Computed values

[GGA-PBEsol] monoclinic CaIn2SiO6 in Cc, at p = 8 GPa: electron effective mass = 0.35 electron masses
[rMS-RPBEl] trigonal Pt2PdFe3 in P3m1: magnetic moment = 1.65 μB per atom